{"formula": "VTiTa2C4", "sg": "No. 47", "xc": "LAK", "density of states N(E) averaged over approximately E_F ± 0.2 eV [states/eV per atom]": 0.347}